Simulation summary

## monoclinic As2Ba2Ge (P21/c)
DFT (PBEsol) results
strong-absorption edge at α = 10 × 10⁴ cm⁻¹: 1.227 eV
reflectivity R(λ = 589 nm): 39.28 %
refractive index at a wavelength of 589 nm: 3.534
extinction coefficient at 589 nm: 1.650
refractive index at a wavelength of 193 nm: 1.212
extinction coefficient at 193 nm: 1.968